Simulation summary

We ran r2SCAN+rVV10 on BiInS (space group C2/m, monoclinic) and found that its atomic volume is 29.9 Å³ per atom.